Calculated properties

1. Co<sub>2</sub>YB<sub>2</sub> [I4/mmm, no. 139], (116) facet, no spin: DFT (r2SCAN) work function 3.68 eV